{"compound": "Cs3Cu4Se4", "space_group": "C2/m", "method": "PBE", "average volume per atom [Å³ per atom]": 29.1}
{"compound": "CdCl2", "space_group": "R-3m, rhombohedral", "method": "r²SCAN+D4", "electron density-of-states effective mass [m0]": 0.39, "minimum energy separation to the next conduction band for states near the CBM [eV]": 2.55, "minimum directional electron effective mass [m0]": 0.38, "electron effective mass in the heaviest direction [m0]": 0.45, "splitting between the lowest and next conduction bands at the conduction band minimum [eV]": 2.64, "hole density-of-states effective mass [m0]": 11.97}
{"compound": "Co2Ni4Ge3", "space_group": "P6_3/mcm, hexagonal", "method": "r2SCAN", "density ρ [g/cm^3]": 9.09, "energy relative to the most stable decomposition products [meV/atom]": 36, "cohesive energy of the solid [eV per atom]": 4.58, "DOS at the Fermi level [per eV per atom]": 0.32}
{"compound": "PbMnSbO6", "space_group": "P312, trigonal", "method": "r²SCAN+U", "average volume per atom [Å³ per atom]": 12.5}
{"compound": "ThO(TeO3)", "space_group": "P21/c", "method": "r²SCAN+D4", "formation energy per atom [eV per atom]": -2.64}
{"compound": "Be4P6N12Se", "space_group": "I-43m", "system": "(100) surface", "method": "r2SCAN", "specific surface energy [J/m²]": 2.71}
{"compound": "SiO2: α-quartz with 1 C, 1 Na and 1 O added, in charge state +1, structure 00f8c6", "method": "Our DFT code (PBEsol)", "E − E_initial [eV]": -0.12}
{"compound": "Al13Ga23N36 doped with carbon", "method": "HSE06 with charge correction, and PBE+U band edges corrected to HSE06", "defect energy level relative to the valence band maximum [eV]": 1.235}
{"compound": "LiSbTeO6", "space_group": "P312, trigonal", "method": "optB86b-vdW", "computed electronic band gap [eV]": 2.19}
{"compound": "KGe2N3", "space_group": "Cmc2_1, orthorhombic", "method": "r2SCAN", "hydrogenic donor binding energy [meV]": 40.01, "hydrogenic donor radius [Å]": 18.1, "static dielectric constant for point-charge screening": 9.9}
{"compound": "Ni4SnGe3", "space_group": "P-6m2, hexagonal", "method": "r2SCAN", "formation energy per atom [eV per atom]": -0.20}
{"compound": "Nb4VSn2Si", "space_group": "I4/mcm, tetragonal", "method": "PBE", "formation energy per atom [eV per atom]": -0.33}
{"compound": "Ce4H(NH2)3N4", "space_group": "Pm, monoclinic", "method": "PBEsol", "formation energy per atom [eV per atom]": -0.88}
{"compound": "Ba in 25 nm of Ga20In16N36", "method": "VASP (PBE+U)", "defect energy level relative to the valence band maximum [eV]": 1.021, "electron-capture barrier energy [eV]": 0.0597, "log₁₀ τ_SRH [s]": -9.36, "IQE at an injection current density of 1000 A cm⁻² [%]": 0.536}
{"compound": "HfTe3", "space_group": "P2_1/m, monoclinic", "method": "r²SCAN+rVV10", "sliding energy barrier [meV Å⁻²]": 2.53, "sliding barrier ΔE_slide (larger value if there are two inequivalent gaps) [meV Å⁻²]": 2.53}
{"compound": "KCu4Sn2", "space_group": "R-3m, rhombohedral", "method": "r2SCAN", "net magnetization [Bohr magnetons per atom]": 0.00}
{"compound": "LiBa2I5(101) surface", "space_group": "I4/mcm, tetragonal", "method": "r²SCAN+rVV10", "specific surface energy [J/m²]": 0.28}
{"compound": "LuTeI", "space_group": "Pmmn, orthorhombic", "method": "r²SCAN+rVV10", "density ρ [g/cm^3]": 6.57, "energy relative to the most stable decomposition products [meV/atom]": 5, "cohesive energy of the solid [eV per atom]": 4.39}
{"compound": "GaSe doped to 10^17.4 cm⁻³ with cadmium and grown at 900 °C with the anion chemical potential a fraction 0.7 of the way from the anion-poor to the anion-rich limit", "method": "Our DFT code (r²SCAN)", "log10 of the free hole concentration p in cm⁻³": 17.03, "common logarithm of the solubility per cubic centimeter": 18.47, "supersaturation in energy terms [eV]": -0.376}
{"compound": "UB2(10-12) surface", "space_group": "P6/mmm, hexagonal", "method": "PBE", "specific surface energy [J/m²]": 3.03}
{"compound": "4H-ZnS", "method": "r²SCAN+rVV10", "net magnetization [Bohr magnetons per atom]": 0.00}
{"compound": "Ni6InPo2", "space_group": "I4mm, tetragonal", "method": "r2SCAN", "net magnetization [Bohr magnetons per atom]": 0.00}
{"compound": "SrSnS2", "space_group": "P21/m", "method": "r²SCAN+rVV10", "average volume per atom [Å³ per atom]": 26.2}
{"compound": "Si: the Si(001) surface with 1 Cl, 1 P, 1 Si and 2 H added, structure 59d593", "method": "r2SCAN", "E − E_initial [eV]": -4.60}
{"compound": "ThCo2Ge2", "space_group": "I4/mmm", "system": "(103) surface", "method": "r2SCAN", "r²SCAN adsorption energy E_ads of molecularly adsorbed CH4 [eV]": -0.18}
{"compound": "half-Heusler LuPtBi", "space_group": "F-43m, cubic", "method": "r²SCAN+rVV10", "net magnetization [Bohr magnetons per atom]": 0.00}
{"compound": "wurtzite MgS", "space_group": "P6_3mc, hexagonal", "method": "r2SCAN", "computed electronic band gap [eV]": 4.15}
{"compound": "0.6 µm of Ga2AsP, doped to 1e15 cm⁻³", "method": "VASP (mBJ)", "remark": "an upper limit", "tunneling current density at breakdown (log10) [A/cm²]": -20}
{"compound": "LaPt3", "space_group": "Pm-3m, cubic", "method": "r2SCAN", "net magnetization [Bohr magnetons per atom]": 0.00}
{"compound": "GaAs doped to 10^19.18 cm⁻³ with zinc, grown at 550 °C in 10^−1 bar of hydrogen with the anion chemical potential a fraction 0.5 of the way from the anion-poor to the anion-rich limit, and subsequently annealed at 450 °C", "method": "VASP (PBEsol)", "log10 of the free hole concentration p in cm⁻³": 19.18, "supersaturation in energy terms [eV]": -0.447}
{"compound": "Yb2HfZrSb2(001) surface", "space_group": "P-4m2, tetragonal", "method": "r²SCAN+rVV10", "specific surface energy [J/m²]": 0.73}
{"compound": "CaNi3Cu2", "space_group": "P6/mmm", "method": "r2SCAN", "average volume per atom [Å³ per atom]": 13.8}